Relaxed structures from a DFT study of Mg on Ga's site next to O on As's site in GaAs (F-43m)

They can include metastable forms and reference structures, such as a clean host or a free molecule. Learned potentials proposed many of the starting structures, and made any amorphous part.

A periodic cell (As127Ga127MgO), relaxed in r2SCAN:
256
Lattice="-11.3358 11.3358 11.3358 11.3358 -11.3358 11.3358 11.3358 11.3358 -11.3358" pbc="T T T"
Ga 11.366 8.533 -8.532
As 7.09 7.09 -7.09
As 12.75 7.092 -7.091
As 9.926 9.928 -7.106
As 7.106 12.748 -7.106
Ga 5.679 5.672 -5.671
Ga 11.34 5.674 -5.673
Ga 16.992 5.671 -5.671
Ga 8.513 8.515 -5.684
Ga 14.167 8.498 -5.667
Ga 5.682 11.341 -5.68
Ga 8.498 14.17 -5.673
As 7.105 4.26 -4.259
As 12.751 4.253 -4.252
As 4.254 7.08 -4.251
As 9.921 7.092 -4.257
As 7.088 9.916 -4.256
As 4.257 12.751 -4.256
As 9.917 12.751 -4.256
As 18.402 4.25 -4.249
As 15.582 7.083 -4.245
Ga 5.696 2.848 -2.848
Ga 11.339 2.834 -2.833
Ga 16.993 2.824 -2.824
Ga 2.844 5.681 -2.813
Ga 8.512 5.675 -2.834
Ga 14.165 5.666 -2.83
Ga 5.673 8.501 -2.833
Ga 11.336 8.506 -2.838
Ga 2.838 11.341 -2.832
Ga 8.502 11.335 -2.838
Ga 5.665 14.173 -2.834
Ga 2.818 17.018 -2.817
As 7.085 1.414 -1.414
As 12.755 1.416 -1.416
As 18.413 1.414 -1.414
As 4.212 4.186 -1.436
As 9.923 4.253 -1.415
As 15.58 4.251 -1.411
As 1.415 7.091 -1.416
As 7.064 7.059 -1.414
As 12.75 7.088 -1.415
As 4.254 9.919 -1.416
As 9.909 9.91 -1.416
As 7.084 12.752 -1.419
As 4.248 15.589 -1.419
As 1.414 18.447 -1.41
O 1.86 1.276 -1.276
Mg 0.402 0.292 -0.292
Ga 2.797 2.592 -0.173
Ga 5.692 -0.022 0.022
Ga 11.337 0 0
Ga 17.001 -0.004 0.005
Ga 8.505 2.831 -0.004
Ga 14.167 2.838 0.013
Ga 5.635 5.627 -0.001
Ga 0.03 5.655 0.007
Ga 11.338 5.67 0.006
Ga 16.987 5.672 0.011
Ga 2.837 8.505 0.001
Ga 8.49 8.487 0.002
Ga -0.003 11.339 0.007
Ga 5.671 11.337 0.002
Ga 11.332 11.329 -0.003
Ga 2.831 14.175 0
Ga 8.504 14.165 -0.003
Ga 5.674 16.995 0
Ga 19.813 2.797 0.06
Ga 2.835 19.829 0.064
As 1.421 4.117 1.312
As 1.43 -1.396 1.396
As 7.106 -1.431 1.432
As 12.755 -1.417 1.417
As 18.438 -1.408 1.408
As 4.238 1.37 1.408
As 9.922 1.418 1.417
As 15.585 1.418 1.423
As 7.079 4.239 1.413
As 12.756 4.267 1.435
As 18.403 4.264 1.424
As -1.411 7.066 1.415
As 4.239 7.065 1.407
As 9.918 7.085 1.424
As 1.412 9.915 1.417
As 7.083 9.912 1.421
As 12.748 9.919 1.421
As 9.918 12.747 1.416
As -1.427 12.753 1.426
As 4.247 12.751 1.415
As 1.414 15.592 1.414
As 7.09 15.578 1.415
As -1.41 18.443 1.409
As 4.272 18.396 1.427
Ga 5.67 -2.841 2.841
Ga 11.333 -2.829 2.829
Ga 17.019 -2.824 2.824
Ga 2.835 -0.063 2.843
Ga 8.508 0.002 2.839
Ga 14.17 0 2.839
Ga 19.891 0.031 2.777
Ga -0.047 2.82 2.815
Ga 5.646 2.823 2.812
Ga 11.337 2.836 2.835
Ga 17.001 2.835 2.845
Ga 2.822 5.587 2.763
Ga -2.838 5.663 2.843
Ga 8.496 5.663 2.831
Ga 0 8.489 2.833
Ga 5.661 8.487 2.829
Ga 11.336 8.504 2.848
Ga -2.845 11.335 2.849
Ga 2.829 11.335 2.831
Ga 8.507 11.329 2.84
Ga 0 14.174 2.831
Ga 5.662 14.172 2.83
Ga -2.823 17.02 2.821
Ga 2.831 17.003 2.839
Ga 14.166 5.695 2.866
As 12.761 -4.244 4.244
As 15.594 -1.417 4.249
As 1.414 1.411 4.226
As 7.075 1.416 4.241
As 4.241 4.235 4.238
As 9.918 4.25 4.248
As 1.421 7.037 4.209
As 7.081 7.08 4.248
As 4.242 9.908 4.24
As 7.073 12.742 4.246
As 1.414 12.752 4.249
As -1.415 15.594 4.244
As 7.088 -4.256 4.256
As 4.272 -1.426 4.276
As 9.924 -1.415 4.256
As 12.754 1.42 4.255
As -1.414 4.257 4.257
As 15.583 4.257 4.261
As -4.255 7.089 4.257
As 12.757 7.128 4.3
As -1.418 9.912 4.251
As 9.924 9.921 4.271
As -4.271 12.751 4.277
As 4.246 15.582 4.253
Ga 11.314 -5.641 5.641
Ga 2.829 8.471 5.642
Ga 8.471 14.185 5.649
Ga 8.496 -2.826 5.666
Ga 14.176 -2.829 5.671
Ga 0.002 0.005 5.652
Ga 5.674 0.001 5.678
Ga 11.338 0.005 5.672
Ga 2.818 2.818 5.654
Ga 8.494 2.835 5.661
Ga 14.168 2.838 5.676
Ga -5.677 5.679 5.677
Ga -0.002 5.668 5.668
Ga 5.659 5.659 5.657
Ga 11.334 5.668 5.668
Ga -2.84 8.505 5.673
Ga 8.498 8.493 5.673
Ga -5.7 11.337 5.71
Ga 0.002 11.33 5.666
Ga 5.651 11.326 5.665
Ga -2.824 14.171 5.661
Ga 2.829 14.167 5.67
As 12.779 -7.059 7.059
As 9.914 -4.242 7.087
As 1.414 -1.413 7.081
As 7.09 -1.414 7.094
As 12.756 -1.414 7.087
As 4.248 1.419 7.083
As 9.914 1.419 7.083
As 1.415 4.246 7.08
As -4.255 4.255 7.084
As 7.081 4.252 7.081
As 12.751 4.256 7.091
As -7.095 7.098 7.101
As -1.418 7.088 7.086
As 4.247 7.075 7.079
As 9.922 7.079 7.08
As -4.257 9.924 7.097
As 1.42 9.901 7.069
As 7.067 9.913 7.073
As 4.244 12.748 7.085
As 9.874 12.711 7.071
As -1.412 12.751 7.083
As -7.124 12.773 7.15
Ga 11.077 -8.256 8.256
Ga 8.471 -5.648 8.488
Ga 5.662 -2.83 8.501
Ga 11.335 -2.825 8.504
Ga 2.831 0.001 8.497
Ga 8.504 0.003 8.507
Ga -0.006 2.833 8.497
Ga 5.665 2.835 8.499
Ga 11.33 2.839 8.503
Ga -2.842 5.675 8.501
Ga 2.832 5.66 8.498
Ga 8.498 5.674 8.502
Ga -5.69 8.524 8.513
Ga 0.001 8.501 8.5
Ga 5.665 8.492 8.501
Ga 11.289 8.521 8.517
Ga -2.831 11.34 8.505
Ga 2.831 11.323 8.499
Ga 8.477 11.277 8.539
Ga -8.539 11.509 8.744
As 7.073 -4.245 9.93
As 4.247 -1.414 9.921
As 9.918 -1.416 9.926
As 1.413 1.416 9.918
As 7.084 1.42 9.92
As 12.749 1.419 9.92
As -1.422 4.253 9.917
As 4.257 4.256 9.921
As 9.917 4.257 9.921
As -4.261 7.095 9.92
As 1.418 7.082 9.916
As 7.105 7.107 9.924
As -1.413 9.919 9.918
As 4.249 9.913 9.919
As 9.986 9.995 9.927
As 9.874 -7.071 9.962
As -7.098 9.928 9.967
Ga 2.829 -2.831 11.338
Ga 8.508 -2.839 11.344
Ga 5.671 -0.002 11.336
Ga 2.838 2.832 11.331
Ga 8.502 2.838 11.337
Ga 0.002 5.664 11.332
Ga 5.682 5.68 11.332
Ga 11.338 5.684 11.331
Ga -2.828 8.497 11.334
Ga 2.834 8.497 11.336
Ga 8.555 8.559 11.305
As 9.986 -9.927 12.677
As 4.242 -4.239 12.764
As 7.083 -1.42 12.761
As 4.254 1.417 12.753
As 1.42 4.249 12.75
As 7.088 4.256 12.756
As -1.412 7.08 12.751
As 4.258 7.087 12.754
Ga 5.661 -2.829 14.185
Ga 2.837 -0.001 14.167
Ga -0.001 2.833 14.161
Ga 5.673 2.834 14.171
Ga -2.84 5.671 14.163
Ga 2.84 5.666 14.165
As 4.239 -1.406 15.607
As 1.415 1.417 15.582
As -1.422 4.249 15.579
As 4.254 4.251 15.592
Ga 0.03 -0.006 17.017
Ga 2.843 2.814 16.991
Ga 2.822 -2.763 17.085
As 1.421 -1.312 18.555

A periodic cell (As127Ga127MgO, charge -1, net moment 1 μB), relaxed in r2SCAN:
256
Lattice="-11.3358 11.3358 11.3358 11.3358 -11.3358 11.3358 11.3358 11.3358 -11.3358" pbc="T T T"
As 12.749 9.917 -9.912
Ga 11.327 8.505 -8.485
Ga 8.507 11.335 -8.492
As 7.082 7.089 -7.069
As 9.911 9.912 -7.063
As 12.705 7.08 -7.035
Ga 16.997 5.67 -5.658
Ga 14.162 8.504 -5.666
Ga 5.657 5.685 -5.645
Ga 11.254 5.684 -5.582
Ga 8.485 8.503 -5.626
As 12.75 9.914 -4.255
As 7.083 9.966 -4.259
As 4.25 12.766 -4.251
As 7.061 4.282 -4.193
As 12.736 4.259 -4.236
As 4.279 7.124 -4.222
As 15.578 7.086 -4.244
As 9.802 7.075 -4.114
Ga 11.327 2.837 -2.822
Ga 17 2.835 -2.835
Ga 2.856 5.685 -2.844
Ga 14.15 5.681 -2.817
Ga 5.719 8.544 -2.782
Ga 11.302 8.543 -2.817
Ga 8.542 11.342 -2.837
Ga 5.677 14.167 -2.824
Ga 2.834 17.004 -2.83
Ga 8.349 5.654 -2.589
As 1.44 1.434 -1.417
As 7.088 1.411 -1.413
As 12.751 1.413 -1.414
As 9.932 4.232 -1.368
As 4.308 4.282 -1.44
As 15.582 4.253 -1.42
As 1.432 7.089 -1.419
As 12.722 7.085 -1.411
As 9.828 9.854 -1.417
As 4.242 9.966 -1.418
As 7.083 12.743 -1.418
As 4.249 15.59 -1.413
O 7.306 6.492 -1.195
Mg 8.152 8.097 -0.349
Ga 5.912 5.654 -0.152
Ga 0.013 0.01 0
Ga 17.009 -0.003 0.001
Ga 8.527 2.799 0.026
Ga 14.178 2.825 0.001
Ga 2.874 2.864 -0.007
Ga 0.01 5.673 -0.01
Ga 2.875 8.503 -0.016
Ga 14.148 8.499 -0.006
Ga 0.009 11.335 0.006
Ga 5.664 11.342 0.041
Ga 11.266 11.278 -0.042
Ga 2.822 14.186 0.01
Ga 8.494 14.16 -0.007
Ga 5.661 17.002 0.011
Ga 2.829 19.834 0.006
Ga 11.334 5.668 0.064
As 4.387 7.075 1.3
As 7.084 9.854 1.327
As 18.424 -1.416 1.422
As -1.41 1.419 1.419
As 4.26 1.418 1.412
As 9.937 1.386 1.436
As 15.594 1.412 1.417
As 7.133 4.232 1.431
As 12.773 4.231 1.426
As 1.438 4.262 1.403
As -1.409 7.09 1.411
As 9.872 7.087 1.371
As 15.579 7.087 1.411
As 1.439 9.912 1.41
As 12.722 9.91 1.403
As 9.904 12.733 1.403
As -1.416 12.754 1.425
As 4.235 12.776 1.423
As 1.401 15.598 1.429
As 7.083 15.585 1.419
As -1.424 18.426 1.426
As 4.233 18.416 1.435
Ga 5.664 -2.838 2.837
Ga 17.006 -2.835 2.841
Ga 2.836 0.003 2.83
Ga 8.502 -0.015 2.843
Ga 14.173 -0.003 2.835
Ga 0.016 2.843 2.825
Ga 5.679 2.837 2.825
Ga 11.345 2.827 2.844
Ga 17.007 2.844 2.825
Ga 2.919 5.684 2.752
Ga 8.565 5.668 2.833
Ga 14.169 5.668 2.838
Ga 0.017 8.505 2.826
Ga 5.684 8.543 2.801
Ga 11.291 8.464 2.79
Ga -2.835 11.346 2.847
Ga 2.836 11.342 2.837
Ga 8.459 11.278 2.765
Ga 5.661 14.173 2.842
Ga -2.845 17.009 2.845
Ga -0.01 14.178 2.851
Ga 2.802 17.009 2.868
As 4.249 -1.419 4.249
As 1.421 1.42 4.246
As 18.426 1.436 4.239
As -1.406 4.263 4.235
As 4.265 4.259 4.235
As 1.466 7.08 4.204
As 7.09 7.085 4.221
As 12.738 7.088 4.237
As -1.411 9.917 4.248
As 4.246 9.914 4.249
As 9.904 9.911 4.221
As 7.088 12.732 4.225
As 7.082 -4.254 4.255
As 12.758 -4.252 4.257
As 9.92 -1.427 4.259
As 15.59 -1.412 4.253
As 7.087 1.413 4.25
As 12.759 1.41 4.258
As 9.927 4.231 4.272
As 15.59 4.254 4.251
As -4.252 12.769 4.275
As 1.411 12.756 4.256
As -1.432 15.598 4.273
As 4.243 15.592 4.262
Ga 0.033 5.674 5.637
Ga 5.684 5.681 5.649
Ga 8.495 8.499 5.646
Ga 11.318 11.323 5.646
Ga 8.501 -2.84 5.674
Ga 14.18 -2.828 5.679
Ga 0.002 0.006 5.671
Ga 5.665 0 5.667
Ga 11.336 -0.003 5.672
Ga 17.002 0.023 5.658
Ga -2.825 2.85 5.657
Ga 2.842 2.843 5.655
Ga 8.502 2.825 5.677
Ga 14.171 2.84 5.67
Ga -5.665 5.668 5.668
Ga 11.339 5.668 5.668
Ga -2.829 8.498 5.663
Ga 2.835 8.504 5.661
Ga 14.158 8.495 5.657
Ga -0.005 11.339 5.671
Ga 5.665 11.337 5.656
Ga -2.842 14.2 5.709
Ga 2.82 14.179 5.676
Ga 8.496 14.154 5.652
As 12.765 -7.082 7.088
As 9.922 -4.256 7.088
As 7.084 -1.417 7.087
As 12.754 -1.412 7.089
As -1.412 1.44 7.07
As 4.247 1.418 7.081
As 9.918 1.412 7.093
As -4.248 4.254 7.084
As 1.427 4.257 7.077
As 7.081 4.253 7.081
As 12.752 4.254 7.089
As -1.4 7.08 7.068
As 4.257 7.086 7.077
As 9.912 7.087 7.078
As 15.581 7.085 7.08
As -4.252 9.912 7.081
As 1.414 9.917 7.083
As 7.086 9.92 7.077
As 12.741 9.914 7.075
As -1.423 12.754 7.094
As 4.247 12.754 7.082
As 7.086 15.58 7.079
Ga 8.501 -5.672 8.501
Ga 5.661 -2.829 8.504
Ga 11.342 -2.835 8.505
Ga 2.821 0.002 8.5
Ga 8.502 -0.003 8.508
Ga 14.159 0.023 8.501
Ga 0.007 2.837 8.496
Ga 5.666 2.835 8.499
Ga 11.326 2.844 8.506
Ga -2.824 5.667 8.495
Ga 2.843 5.67 8.496
Ga 8.496 5.673 8.498
Ga -5.671 8.496 8.5
Ga 0.002 8.498 8.499
Ga 5.669 8.507 8.495
Ga 11.329 8.499 8.497
Ga -2.839 11.329 8.504
Ga 2.833 11.336 8.5
Ga 8.502 11.336 8.496
Ga -5.682 14.139 8.489
As 9.924 -7.087 9.917
As 7.085 -4.247 9.916
As 4.242 -1.415 9.92
As 9.923 -1.416 9.923
As 1.391 1.397 9.923
As 7.082 1.417 9.921
As 12.741 1.436 9.925
As -1.415 4.249 9.918
As 4.245 4.244 9.921
As 9.908 4.26 9.922
As -4.253 7.08 9.918
As 1.421 7.082 9.917
As 7.082 7.089 9.919
As 12.747 7.086 9.92
As -7.09 9.912 9.919
As -1.417 9.911 9.918
As 4.252 9.919 9.919
As 9.924 9.926 9.919
As 7.086 12.753 9.917
Ga 8.505 -8.503 11.335
Ga 5.663 -5.663 11.331
Ga 8.502 -2.829 11.338
Ga 5.661 0 11.337
Ga 2.818 2.818 11.33
Ga 8.5 2.833 11.339
Ga 0.001 5.663 11.335
Ga 5.666 5.663 11.336
Ga 11.325 5.675 11.342
Ga -2.835 8.496 11.336
Ga 2.84 8.496 11.336
Ga 8.504 8.507 11.337
Ga -5.666 11.329 11.332
Ga 0.008 11.321 11.337
As 7.087 -7.076 12.743
As 7.084 -1.41 12.759
As 4.243 1.415 12.757
As 1.414 4.243 12.755
As 7.082 4.249 12.758
As -1.416 7.081 12.754
As 4.254 7.08 12.757
As -4.253 9.911 12.754
As 1.424 9.909 12.755
Ga 8.507 -5.661 14.16
Ga 5.662 -2.837 14.164
Ga 2.811 -0.013 14.153
Ga -0.015 2.815 14.155
Ga 5.662 2.834 14.177
Ga -2.836 5.663 14.172
Ga 2.832 5.662 14.174
Ga 0.003 8.495 14.173
As 7.085 -4.25 15.582
As 4.24 -1.421 15.576
As 1.409 1.411 15.58
As -1.416 4.243 15.584
As 4.253 4.254 15.6
Ga 5.663 -0.012 16.995
Ga 2.828 2.827 16.999
Ga 0.003 5.662 17.003
As -1.414 1.415 18.414
As 4.24 1.395 18.41
Ga 2.824 -0.012 19.833
Ga 0.007 2.834 19.833

A periodic cell (As127Ga127MgO, charge -2), relaxed in r2SCAN:
256
Lattice="-11.3358 11.3358 11.3358 11.3358 -11.3358 11.3358 11.3358 11.3358 -11.3358" pbc="T T T"
As 12.744 9.913 -9.911
Ga 11.319 8.508 -8.477
Ga 8.507 11.339 -8.486
As 7.079 7.092 -7.054
As 9.904 9.911 -7.054
As 12.696 7.08 -7.029
Ga 16.994 5.673 -5.655
Ga 14.152 8.505 -5.66
Ga 5.682 11.369 -5.682
Ga 5.636 5.716 -5.608
Ga 11.238 5.691 -5.57
Ga 8.458 8.53 -5.597
As 12.737 9.912 -4.25
As 7.038 9.978 -4.254
As 7.055 4.262 -4.205
As 12.732 4.256 -4.238
As 15.573 7.087 -4.241
As 9.78 7.067 -4.102
As 4.37 7.193 -4.131
Ga 2.893 5.716 -2.865
Ga 8.53 11.33 -2.865
Ga 14.142 5.68 -2.816
Ga 11.278 8.544 -2.808
Ga 2.819 11.369 -2.82
Ga 5.676 14.16 -2.825
Ga 2.831 17.003 -2.831
Ga 8.372 5.567 -2.584
Ga 5.978 8.481 -2.523
As 4.247 9.978 -1.463
As 1.435 1.426 -1.42
As 9.969 4.185 -1.367
As 4.296 4.262 -1.446
As 15.579 4.252 -1.421
As 1.447 7.092 -1.422
As 12.713 7.084 -1.412
As 9.802 9.851 -1.41
As 7.079 12.734 -1.422
As 4.247 15.59 -1.415
O 7.414 6.238 -1.087
Mg 7.991 8.067 -0.51
Ga 5.917 5.568 -0.129
Ga 11.252 11.274 -0.057
Ga 0.008 0.007 -0.002
Ga 17.009 -0.001 0.004
Ga 8.533 2.787 0.032
Ga 14.174 2.826 0.004
Ga 2.87 2.854 -0.011
Ga 0.022 5.678 -0.02
Ga 2.905 8.53 -0.043
Ga 14.137 8.499 -0.01
Ga 0.015 11.339 0.005
Ga 5.636 11.33 0.029
Ga 2.817 14.19 0.012
Ga 8.486 14.153 -0.015
Ga 5.658 17.001 0.011
Ga 2.825 19.833 0.006
Ga 11.311 5.677 0.066
As 4.399 7.067 1.279
As 9.811 7.12 1.31
As 7.092 9.851 1.301
As 18.422 -1.415 1.427
As -1.41 1.419 1.418
As 4.257 1.41 1.415
As 9.941 1.373 1.44
As 15.592 1.414 1.419
As 12.762 4.236 1.422
As 1.441 4.261 1.399
As -1.403 7.091 1.404
As 15.574 7.087 1.405
As 1.447 9.911 1.403
As 12.709 9.91 1.397
As 9.9 12.733 1.399
As -1.417 12.754 1.424
As 4.234 12.784 1.423
As 1.396 15.603 1.431
As 7.084 15.586 1.418
As -1.431 18.427 1.432
As 4.23 18.415 1.436
As 7.134 4.185 1.468
Ga 2.931 5.691 2.737
Ga 5.662 -2.841 2.84
Ga 2.833 -0.001 2.83
Ga 8.506 -0.025 2.848
Ga 14.178 -0.009 2.842
Ga 0.019 2.845 2.821
Ga 5.678 2.808 2.848
Ga 11.346 2.824 2.845
Ga 17.009 2.854 2.817
Ga 8.567 5.677 2.81
Ga 14.162 5.668 2.835
Ga 11.258 8.449 2.757
Ga 0.024 8.508 2.818
Ga 5.693 8.544 2.777
Ga -2.836 11.343 2.843
Ga 2.837 11.345 2.831
Ga 8.444 11.274 2.751
Ga 5.657 14.177 2.841
Ga 11.354 -2.849 2.853
Ga 17.006 -2.833 2.854
Ga -0.014 14.181 2.853
Ga -2.854 17.014 2.857
Ga 2.795 17.013 2.872
As 1.42 1.42 4.245
As 18.425 1.453 4.228
As -1.403 4.267 4.231
As 4.263 4.256 4.231
As 15.587 4.258 4.246
As 1.472 7.08 4.195
As 7.089 7.084 4.212
As 12.721 7.09 4.22
As -1.41 9.913 4.243
As 4.251 9.912 4.236
As 9.898 9.91 4.208
As 7.087 12.736 4.222
As 7.083 -4.256 4.258
As 12.783 -4.244 4.282
As 4.244 -1.424 4.253
As 9.925 -1.433 4.263
As 15.592 -1.41 4.263
As 7.089 1.393 4.266
As 12.761 1.41 4.26
As 9.923 4.236 4.261
As -4.254 12.761 4.27
As 1.41 12.755 4.255
As -1.436 15.597 4.276
As 4.241 15.596 4.263
Ga 0.038 5.677 5.63
Ga 5.685 5.68 5.641
Ga 8.491 8.499 5.636
Ga 14.147 8.491 5.646
Ga 5.664 11.337 5.647
Ga 11.312 11.319 5.636
Ga 8.495 14.155 5.65
Ga 8.505 -2.845 5.679
Ga 14.233 -2.846 5.732
Ga -0.004 0.01 5.671
Ga 5.663 -0.012 5.678
Ga 11.343 -0.009 5.677
Ga 2.841 2.845 5.653
Ga 8.505 2.826 5.673
Ga 14.174 2.842 5.673
Ga -2.823 2.854 5.652
Ga -5.666 5.667 5.665
Ga 11.336 5.668 5.661
Ga -2.829 8.497 5.659
Ga 2.841 8.505 5.651
Ga -0.004 11.335 5.667
Ga -2.846 14.19 5.705
Ga 2.818 14.181 5.675
As 12.779 -7.072 7.093
As 9.929 -4.257 7.091
As 7.085 -1.423 7.093
As 12.764 -1.41 7.091
As -1.412 1.449 7.069
As 4.244 1.416 7.082
As 9.92 1.414 7.091
As 15.582 1.433 7.081
As -4.25 4.254 7.082
As 1.428 4.261 7.075
As 7.08 4.252 7.078
As 12.747 4.258 7.086
As -1.399 7.079 7.064
As 4.26 7.087 7.072
As 9.907 7.087 7.073
As 15.575 7.085 7.074
As -4.253 9.908 7.078
As 1.419 9.912 7.079
As 7.086 9.922 7.072
As 12.735 9.911 7.069
As -1.42 12.745 7.091
As 4.247 12.752 7.078
As 7.085 15.581 7.08
Ga 8.504 -5.672 8.499
Ga 5.657 -2.83 8.507
Ga 11.355 -2.833 8.505
Ga 2.812 0.001 8.499
Ga 8.505 -0.001 8.508
Ga 0.006 2.841 8.492
Ga 5.664 2.834 8.497
Ga 11.318 2.854 8.508
Ga -2.824 5.665 8.493
Ga 2.846 5.672 8.493
Ga 8.49 5.676 8.496
Ga -5.674 8.493 8.497
Ga 0.005 8.495 8.497
Ga 5.673 8.506 8.492
Ga 11.324 8.497 8.494
Ga -2.838 11.324 8.503
Ga 2.843 11.324 8.498
Ga 8.502 11.338 8.492
Ga -5.684 14.128 8.487
Ga 0.014 14.144 8.513
Ga 5.662 14.17 8.499
As 9.928 -7.086 9.915
As 7.086 -4.246 9.914
As 4.237 -1.414 9.921
As 9.928 -1.415 9.921
As 1.387 1.4 9.922
As 7.081 1.417 9.921
As 12.729 1.453 9.924
As -1.417 4.25 9.918
As 4.245 4.245 9.92
As 9.899 4.267 9.923
As -4.253 7.079 9.917
As 1.423 7.08 9.918
As 7.079 7.09 9.92
As 12.742 7.085 9.919
As -7.092 9.908 9.917
As -1.416 9.906 9.917
As 4.258 9.912 9.92
As 9.92 9.924 9.918
As -4.247 12.739 9.924
As 1.431 12.729 9.924
As 7.086 12.753 9.916
Ga 8.508 -8.501 11.332
Ga 5.661 -5.66 11.325
Ga 8.506 -2.828 11.334
Ga 5.657 0.002 11.337
Ga 2.815 2.819 11.329
Ga 8.497 2.835 11.342
Ga 0.001 5.662 11.336
Ga 5.664 5.664 11.339
Ga 11.318 5.679 11.345
Ga -2.832 8.491 11.339
Ga 2.844 8.491 11.34
Ga 8.499 8.508 11.341
Ga -5.667 11.325 11.332
Ga 0.013 11.31 11.34
As 7.088 -7.069 12.734
As 7.083 -1.412 12.754
As 4.24 1.417 12.759
As 1.415 4.245 12.758
As 7.08 4.25 12.763
As -1.409 7.081 12.761
As 4.256 7.079 12.764
As -4.253 9.906 12.755
As 1.428 9.903 12.76
Ga 2.801 -0.017 14.147
Ga 8.51 -5.657 14.153
Ga 5.659 -2.839 14.158
Ga -0.02 2.813 14.151
Ga 5.657 2.839 14.185
Ga -2.835 5.662 14.172
Ga 2.833 5.662 14.184
As 7.085 -4.251 15.577
As 4.235 -1.425 15.569
As 1.407 1.411 15.578
As -1.413 4.245 15.586
As 4.258 4.264 15.614
Ga 5.658 -0.018 16.991
Ga 2.826 2.83 16.997
Ga 0.014 5.662 17.004
As -1.411 1.417 18.411
As 4.235 1.388 18.406
Ga 2.82 -0.018 19.829
Ga 0.015 2.839 19.828
